DFT results

La-Rh-Zn compound La₆Rh₃Zn [P2₁/m]; DFT (r2SCAN); Zn 3d PDOS per atom integrated over occupied states 9.9; EF-referenced center of mass of the occupied Zn 3d partial DOS -7.24 eV
boron thiophosphate [P222]; r2SCAN+rVV10; B 2p PDOS per atom integrated over occupied states 2.3; P 3p PDOS per atom integrated over occupied states 2.8; S 3p PDOS per atom integrated over occupied states 4.3; S 3p-band center vs. VBM (occupied states) -3.03 eV
Sc₄Te₅S [C2/m]; r2SCAN+rVV10; S 3p PDOS per atom integrated over occupied states 4.9; EF-referenced center of mass of the occupied S 3p partial DOS -4.62 eV
tin fluoride (Sn₅F₁₂) [P2₁/c]; DFT (r2SCAN); Sn 5s PDOS per atom integrated over occupied states 1.5; Sn 5s-band center vs. VBM (occupied states) -3.40 eV; Sn 5p PDOS per atom integrated over occupied states 0.8; Sn 5p-band center vs. VBM (occupied states) -3.82 eV; F 2p PDOS per atom integrated over occupied states 5.6; F 2p-band center vs. VBM (occupied states) -3.97 eV
CaThGa3 [Cmcm]; DFT (r2SCAN); Th 6d PDOS per atom integrated over occupied states 2.8; EF-referenced center of mass of the occupied Th 6d partial DOS -1.95 eV; Th 5f PDOS per atom integrated over occupied states 0.4; EF-referenced center of mass of the occupied Th 5f partial DOS -1.49 eV; Ga 4s PDOS per atom integrated over occupied states 1.1; EF-referenced center of mass of the occupied Ga 4s partial DOS -6.54 eV
yttrium rhodium arsenide (YRhAs) [P2₁/m]; DFT (r2SCAN); Y 4d PDOS per atom integrated over occupied states 2.2; EF-referenced center of mass of the occupied Y 4d partial DOS -2.63 eV; Rh 4d PDOS per atom integrated over occupied states 8.4; EF-referenced center of mass of the occupied Rh 4d partial DOS -2.28 eV; As 4s PDOS per atom integrated over occupied states 1.5; EF-referenced center of mass of the occupied As 4s partial DOS -11.65 eV
NaBiGeCl6 [P42nm]; r2SCAN+rVV10; Bi 6s PDOS per atom integrated over occupied states 2.0; Bi 6s-band center vs. VBM (occupied states) -9.66 eV; Bi 6p PDOS per atom integrated over occupied states 1.8; Ge 4s PDOS per atom integrated over occupied states 2.0; Ge 4s-band center vs. VBM (occupied states) -5.74 eV; Ge 4p PDOS per atom integrated over occupied states 1.5
V-Mn-Ga compound VMnGa₂ [P4/mmm]; DFT (r2SCAN); Ga 4p PDOS per atom integrated over occupied states 2.5; EF-referenced center of mass of the occupied Ga 4p partial DOS -3.93 eV
lanthanum zinc silicide (La₃ZnSi₃) [Imm2]; DFT (r2SCAN); La 5d PDOS per atom integrated over occupied states 2.3; EF-referenced center of mass of the occupied La 5d partial DOS -1.89 eV; La 4f PDOS per atom integrated over occupied states 0.1; EF-referenced center of mass of the occupied La 4f partial DOS -1.65 eV; Zn 3d PDOS per atom integrated over occupied states 9.9; EF-referenced center of mass of the occupied Zn 3d partial DOS -7.54 eV
Rh2InSi [Cmcm]; DFT (r2SCAN); Rh 4d PDOS per atom integrated over occupied states 8.5; EF-referenced center of mass of the occupied Rh 4d partial DOS -2.97 eV; In 5s PDOS per atom integrated over occupied states 1.0; EF-referenced center of mass of the occupied In 5s partial DOS -6.86 eV; In 5p PDOS per atom integrated over occupied states 2.1; EF-referenced center of mass of the occupied In 5p partial DOS -4.25 eV
C₈H₁₂CdN₁₀O₂ [Cc]; r2SCAN+rVV10; Cd 4d PDOS per atom integrated over occupied states 10; Cd 4d-band center vs. VBM (occupied states) -6.07 eV; C 2p PDOS per atom integrated over occupied states 2.6; C 2p-band center vs. VBM (occupied states) -4.53 eV; O 2p PDOS per atom integrated over occupied states 4.7; O 2p-band center vs. VBM (occupied states) -2.97 eV
CmBN₂ [R3̄c]; DFT (r2SCAN); N 2p PDOS per atom integrated over occupied states 4.1; N 2p-band center vs. VBM (occupied states) -2.81 eV
Ir-Zr-In compound Ir₂ZrIn [Pmmm]; DFT (r2SCAN); In 5p PDOS per atom integrated over occupied states 2.2; EF-referenced center of mass of the occupied In 5p partial DOS -4.43 eV
Ni-Cu-Au-Zn compound Ni₂Cu₂AuZn₂ [C2/m]; DFT (r2SCAN); Ni 3d PDOS per atom integrated over occupied states 9.0; EF-referenced center of mass of the occupied Ni 3d partial DOS -1.37 eV; Cu 3d PDOS per atom integrated over occupied states 9.8; EF-referenced center of mass of the occupied Cu 3d partial DOS -3.13 eV; Au 5d PDOS per atom integrated over occupied states 9.7; EF-referenced center of mass of the occupied Au 5d partial DOS -5.33 eV
In3Ga [Cmcm]; DFT (r2SCAN); Ga 4p PDOS per atom integrated over occupied states 1.9; EF-referenced center of mass of the occupied Ga 4p partial DOS -3.52 eV
stannum indium sulfide [R3m]; DFT (r2SCAN); In 5s PDOS per atom integrated over occupied states 0.9; In 5s-band center vs. VBM (occupied states) -5.77 eV; In 5p PDOS per atom integrated over occupied states 1.5; Sn 5s PDOS per atom integrated over occupied states 1.2; Sn 5s-band center vs. VBM (occupied states) -7.48 eV; Sn 5p PDOS per atom integrated over occupied states 1.9
Ag-Zn-Ga compound Ag₃Zn₃Ga₂ [C2/m]; DFT (r2SCAN); Ga 4p PDOS per atom integrated over occupied states 2.4; EF-referenced center of mass of the occupied Ga 4p partial DOS -4.01 eV
Mn3FeS4 [P-43m]; DFT (r2SCAN); Mn 3d PDOS per atom integrated over occupied states 5.4; Mn 3d-band center vs. VBM (occupied states) -3.21 eV; Fe 3d PDOS per atom integrated over occupied states 6.5; Fe 3d-band center vs. VBM (occupied states) -3.32 eV; S 3p PDOS per atom integrated over occupied states 4.9; S 3p-band center vs. VBM (occupied states) -3.90 eV
bismuth manganese osmium oxide (BiMn₂OsO₈) [Cmmm]; r2SCAN+U; Os 5d PDOS per atom integrated over occupied states 5.2; EF-referenced center of mass of the occupied Os 5d partial DOS -5.40 eV; O 2p PDOS per atom integrated over occupied states 4.9; EF-referenced center of mass of the occupied O 2p partial DOS -4.49 eV
Cu2SiS3 [Fdd2]; DFT (r2SCAN); Cu 3d PDOS per atom integrated over occupied states 9.8; Cu 3d-band center vs. VBM (occupied states) -2.14 eV; Si 3p PDOS per atom integrated over occupied states 2.2; S 3p PDOS per atom integrated over occupied states 4.8; S 3p-band center vs. VBM (occupied states) -4.84 eV
PtC4N2H16Cl6 [Immm]; r2SCAN+rVV10; C 2p PDOS per atom integrated over occupied states 3.2; C 2p-band center vs. VBM (occupied states) -4.35 eV; Cl 3p PDOS per atom integrated over occupied states 5.4; Cl 3p-band center vs. VBM (occupied states) -1.45 eV
ytterbium osmium boride (Yb₂OsB₆) [Pbam]; DFT (r2SCAN); B 2p PDOS per atom integrated over occupied states 2.4; EF-referenced center of mass of the occupied B 2p partial DOS -4.08 eV
europium iridium germanide (EuIrGe₃) [I4mm]; DFT (r2SCAN); Eu 5d PDOS per atom integrated over occupied states 1.8; EF-referenced center of mass of the occupied Eu 5d partial DOS -3.67 eV; Eu 4f PDOS per atom integrated over occupied states 6.8; EF-referenced center of mass of the occupied Eu 4f partial DOS -0.41 eV; Ir 5d PDOS per atom integrated over occupied states 8.1; EF-referenced center of mass of the occupied Ir 5d partial DOS -3.24 eV
KPt2Te3 [R-3m]; r2SCAN+rVV10; Te 5p PDOS per atom integrated over occupied states 4.3; Te 5p-band center vs. VBM (occupied states) -3.10 eV
Ti-Mn-Co compound Ti₂MnCo [P4/mmm]; DFT (r2SCAN); Ti 3d PDOS per atom integrated over occupied states 2.9; EF-referenced center of mass of the occupied Ti 3d partial DOS -2.05 eV; Mn 3d PDOS per atom integrated over occupied states 6.1; EF-referenced center of mass of the occupied Mn 3d partial DOS -1.35 eV; Co 3d PDOS per atom integrated over occupied states 7.8; EF-referenced center of mass of the occupied Co 3d partial DOS -2.38 eV
CuAgSb [I4/mmm]; DFT (r2SCAN); Sb 5p PDOS per atom integrated over occupied states 3.8; EF-referenced center of mass of the occupied Sb 5p partial DOS -3.41 eV
cesium cobalt rhodium fluoride (CsCoRhF₆) [Imma]; r2SCAN+U; F 2p PDOS per atom integrated over occupied states 5.7; F 2p-band center vs. VBM (occupied states) -4.49 eV
nickel platinum phosphide (NiPtP) [P2₁/m]; DFT (r2SCAN); Ni 3d PDOS per atom integrated over occupied states 8.8; EF-referenced center of mass of the occupied Ni 3d partial DOS -2.38 eV; Pt 5d PDOS per atom integrated over occupied states 8.8; EF-referenced center of mass of the occupied Pt 5d partial DOS -4.01 eV; P 3p PDOS per atom integrated over occupied states 3.6; EF-referenced center of mass of the occupied P 3p partial DOS -5.71 eV
C11H11IN4O [P-1]; r2SCAN+rVV10; N 2p PDOS per atom integrated over occupied states 3.3; N 2p-band center vs. VBM (occupied states) -6.04 eV; I 5p PDOS per atom integrated over occupied states 5.7; I 5p-band center vs. VBM (occupied states) -0.24 eV
indium zirconium selenide (InZrSe₂) [P3̄m1]; r2SCAN+rVV10; In 5s PDOS per atom integrated over occupied states 1.7; EF-referenced center of mass of the occupied In 5s partial DOS -4.25 eV; In 5p PDOS per atom integrated over occupied states 1.2; Zr 4d PDOS per atom integrated over occupied states 2.9; Se 4p PDOS per atom integrated over occupied states 4.5; EF-referenced center of mass of the occupied Se 4p partial DOS -3.87 eV
sodium rhenium chloride (Na₂ReCl₆) [R3̄]; r2SCAN+rVV10; Re 5d PDOS per atom integrated over occupied states 4.9; Re 5d-band center vs. VBM (occupied states) -3.04 eV; Cl 3p PDOS per atom integrated over occupied states 5.5; Cl 3p-band center vs. VBM (occupied states) -2.81 eV
cesium lead ytterbium chloride (Cs₂PbYbCl₆) [Fm3̄m]; r2SCAN+rVV10; Cs 5p PDOS per atom integrated over occupied states 6.0; Cs 5p-band center vs. VBM (occupied states) -10.76 eV; Pb 6s PDOS per atom integrated over occupied states 1.9; Pb 6s-band center vs. VBM (occupied states) -9.45 eV; Pb 6p PDOS per atom integrated over occupied states 1.0; Pb 6p-band center vs. VBM (occupied states) -6.77 eV